Formula	Space group	System	Functional	Remark	Result
WN/o-HfO2/WN stack in short circuit ((001)-oriented Pca2_1 film, N-terminated (0001) electrodes)	-	8 cation planes thick, NiAs-type WN strained to fit the film, abrupt single-domain model, polarization counted from cubic fluorite	TASK on r²SCAN+rVV10 geometries	the same calculation in r2SCAN+rVV10 missed its lab check; the electrode is strained by up to 6.7%; an electrode reconstructed; includes any change in the interface's bonding	change in electron barrier height on polarisation reversal (pointing away from the electrode minus towards it) -2.81 eV
gas-phase dissociative electron attachment e⁻ + Zn(NEtMe)2 → Zn(NEtMe) + NEtMe⁻	-	-	ωB97M-V//ωB97X-D3(BJ)	not checked against measurements	thermochemical onset at 0 K 2.49 eV
elementary step SiBrI2* + * → SiBrI* + I* on C54-TiSi2(111) with Si termination	-	-	harmonic transition-state theory on r²SCAN+rVV10//rev-vdW-DF2	the same calculation in rev-vdW-DF2 missed its lab check on barriers	lg(k_fwd/s⁻¹) at 200 °C 11.6; lg(k_fwd/s⁻¹) at 300 °C 11.7; lg(k_fwd/s⁻¹) at 400 °C 11.8; log₁₀(k_−1/s⁻¹), reverse step, per site with θ = 1 for each reacting adsorbate, T = 300 °C 9.7
F_O in a-InGaZnO4 (cooling rate 270 K/ps)	-	at an O site originally bonded to Ga at 1.88 Å, Ga at 1.91 Å, Zn at 2.09 Å, In at 2.28 Å, Fermi level at the conduction band minimum, against ½F2 and ½O2	r2SCAN	a learned potential made the glass; not checked against measurements; one site in one model; may include the glass's own relaxation	charged-state formation energy (q = +1) -0.78 eV
a free-standing (001) film of 2 cation layers cut from polar orthorhombic (Pca21) HfO2	-	polar axis c, with 2 H2O taken up on each face and 1 × (H⁺ taken off on the positive face and H⁺ added on the negative face) per 26 Å² cell	r²SCAN+rVV10	not checked against measurements	average Bader charge on the cations of cation plane 1, counting from the surface with positive polarization charge 2.67 e; average Bader charge on the cations of cation plane 2, counting from the surface with positive polarization charge 2.67 e
transition state of the gas-phase oxidative addition Ir(acac) + SiH2Cl2 → Ir(SiH2Cl)(acac)Cl	-	singlet path; acac: acetylacetonate	ωB97X-D3(BJ)	-	breaking silicon–chlorine bond distance 2.08 Å; bond order (Mayer) of the Si–Cl bond undergoing cleavage 1.01; incipient Ir–Si bond distance 3.30 Å; Ir–Si Mayer bond order (forming bond) 0.09; incipient Ir–Cl bond distance 2.36 Å; Ir–Cl Mayer bond order (forming bond) 0.45
a single H adatom on bare Si(100), with buckled dimers (p(2×2))	-	-	HSE06+D3(BJ)//r²SCAN+rVV10	not checked against measurements; D3's coefficients switch near this geometry	adsorption energy referenced to the isolated gas-phase atom (negative if bound) -3.157 eV
hydrogen-covered silicon (001)-2×1 surface with a single subsurface carbon atom immediately under the reacting site	-	reaction SiH4(g) + H* → SiH3* + H2(g) (exchange with a surface group; the molecule's Si atom gives one of its own H atoms to the leaving group, and takes the surface's) at a surface Si atom, 2.36 nm² cell	RPBE//r²SCAN+rVV10	not checked against measurements	ΔE‡ (from the adsorbed state) 2.25 eV; TS energy vs. separated reactants 2.43 eV; reverse activation barrier measured from the adsorbed final state 2.24 eV; Ea,overall incl. desorption (largest energy increase from any state to a later one) 2.43 eV
C2H5 adsorbed on the Rh(211) surface	-	-	rev-vdW-DF2	-	shortest C–Rh bond length between adsorbate and surface 2.10 Å; shortest H–Rh bond length between adsorbate and surface 1.90 Å; r_max(C–H), adsorbate-internal bonds 1.16 Å; adsorbate C–C bond length 1.52 Å
hydroxylated α-Al2O3(0001), with 15.3 bridging OH per nm², after adsorbing 5.8 HF per nm²	-	1.37 nm² cell	r²SCAN+rVV10	a rebuilt layer, which a real surface needn't reach; from a provisional projection	initial-state average ICOHP of the back bonds to O left unbroken, for surface Al that gains 1 added F neighbors -4.78 eV; back-bond strength as mean ICOHP after modification, intact Al–O bonds of surface Al bonded to 1 added F -4.88 eV
N on O's site in amorphous In-Zn oxide (In:Zn = 2:1)	-	Fermi level at the conduction band minimum, against ½N2 and ½O2	DD-PBE0	a learned potential made the glass; not checked against measurements, and a related check on crystals missed	formation energy spread (1σ) over sites at charge +1 0.47 eV; formation energy spread (1σ) over sites at charge -1 0.36 eV
zinc-blende GeSi	F-43m	In on Si's site, ordered model, charge -1, no free-carrier scattering, 1e20 defects/cm³	PBEsol (partly with r²SCAN force constants) + T-matrix and Boltzmann transport	the same calculation in r2SCAN missed its lab check on dopants that give free carriers; the real, disordered material conducts heat much less well	average inverse relaxation time for phonon-defect scattering at 0.5 THz 0.027 ns⁻¹; average inverse relaxation time for phonon-defect scattering at 1 THz 0.72 ns⁻¹; average inverse relaxation time for phonon-defect scattering at 1.5 THz 19 ns⁻¹; average inverse relaxation time for phonon-defect scattering at 2 THz 120 ns⁻¹; average inverse relaxation time for phonon-defect scattering at 3 THz 61 ns⁻¹; average inverse relaxation time for phonon-defect scattering at 4 THz 54 ns⁻¹
single Ir atom on free-standing ML 1H-NbS2 with one empty S column	-	-	rev-vdW-DF2	the same calculation in r2SCAN+rVV10 missed its lab check	depth of the deepest binding site below the free-atom energy (positive if bound) 8.17 eV; transition-state energy for penetration relative to the free atom -6.64 eV; E_f at the lowest-energy site (μ_Ir = bulk Ir) -0.46 eV; transition-state energy for passing through the sheet, relative to bulk Ir 1.08 eV; relative energy of the deepest site (zero: adatom on pristine sheet) -2.25 eV; relative energy of the pass-through transition state (zero: adatom on pristine sheet) -0.72 eV
the gas-phase dissociative ionization e⁻ + MoCpH → MoCp + H⁺ + 2 e⁻	-	-	PBE0-D3(BJ)//ωB97X-D3(BJ)	not checked against measurements; a ground state's spin is unsure	thermochemical onset at 0 K 16.63 eV
P at the Σ7 [0001] symmetric tilt grain boundary with (21-30) boundary plane in hcp Ru	-	1.64 solute atoms per nm²	r2SCAN	this method missed its lab check	most negative segregation energy among the sites, from the most stable site in bulk Ru (negative = attractive) -2.17 eV
gas-phase dissociation FeCp(CO)2 → Fe(CO)2 + Cp	-	-	ωB97M-V//ωB97X-D3(BJ)	not checked against measurements	bond dissociation energy D_0 3.83 eV
P-doped Σ19 (116)[1-10] symmetric tilt grain boundary of bcc Mo	-	1.63 solute atoms per nm²	RPBE	the same calculation in r2SCAN missed its lab check	most negative segregation energy among the sites, from the most stable site in bulk Mo (negative = attractive) -2.32 eV
amorphous Si3N4 with 4.3 NH2 and 4.3 NH per nm²	-	reaction WF6 → WF5* + F* at a full inhibitor layer of acetic acid (bound by AcOH + NH2* → C2H3O2* + NH3; 4.3 per nm²), less one molecule per cell,, 1.16 nm² cell	HSE06-D3(BJ)//r²SCAN+rVV10	not checked against measurements; its edge-sharing tetrahedra may be unusually reactive; one patch of a glass that a learned potential made; the slab has a lower form	apparent activation energy relative to the separated reactants -0.11 eV; barrier height measured from the adsorbed state 0.59 eV; ΔETS, inhibited minus uninhibited surface, each at its best site 0.39 eV; energy change of reaction from isolated reactants to adsorbed products -1.02 eV
the gas-phase dissociative ionization e⁻ + InMeF → InMe + F⁺ + 2 e⁻	-	-	CCSD(T)//ωB97X-D3(BJ)	not checked against measurements	thermochemical onset at 0 K 20.94 eV
the aqueous cleavage of the Si-O bond of Si(NH2)3-OSiH3 (a cluster model of silicon oxynitride) by acid hydrolysis with H3O⁺	-	3 further explicit waters, etchant at 1 mol/L, associative path	LC-ωPBE-D3(BJ)/SMD//B3LYP-D4	this method missed its lab check; the change with temperature is unreliable; probably overstates the barrier, as another protonated group would leave first	log10 of the per-bond transition state theory rate in s⁻¹ at 80 °C in 1 M etchant -3.2; log10 of the per-bond transition state theory rate in s⁻¹ at 160 °C in 1 M etchant -0.4
monoclinic Ga2O3 (β phase, C2/m) with a substitutional Sb density of 6.3×10²⁰/cm³ (1.67% of the Ga lattice sites)	-	periodic array of neutral dopants, site beside 6 O, at the undoped r2SCAN lattice, site symmetry m, no spin-orbit coupling	LAK on r²SCAN geometries	not checked against measurements; another form is close in energy, and other methods may prefer it; one dopant per cell can't show mixed charge states	number of free charge carriers in the host bands per impurity atom 0.00
wet-etch step in which aqueous HF2⁻ and NH4⁺ together break the Hf-O bond of the HfO2 model Hf(OH)3-OHf(OH)3	-	3 further explicit waters, etchant at 1 mol/L, its parts already together, a path on which the metal first binds the new group	LC-ωPBE-D3(BJ)/SMD//B3LYP-D4	this method missed its lab check; includes the metal's uptake of water; the metal may hold too few waters; forms with a further bridge, which can be much lower, were left out	Gibbs free energy of the reactant complex relative to the separated reactants at 25 °C -84.9 kJ/mol; ΔG of TS1 for Hf-F bond formation at 25 °C with respect to the separate reactants -65.1 kJ/mol; Gibbs free energy of the intermediate (bond intact, new non-water ligand on the metal) relative to the separated reactants at 25 °C -166.4 kJ/mol; Gibbs free energy of TS2 (Hf–O bond cleavage) relative to the separated reactants at 25 °C -94.6 kJ/mol; Gibbs free energy change from the separated reactants to the product complex at 25 °C -126.5 kJ/mol
L12 Mg3In	Pm-3m	-	PBEsol	not checked against measurements	squared Drude plasma energy 63.8 eV²
interstitial Ru atom in amorphous SiOC with 9% C and no H	-	charge +2, mean over cells' lowest sites	r2SCAN	this method missed its lab check; the glass is a bond-switching model	dNN of Ru 1.98 Å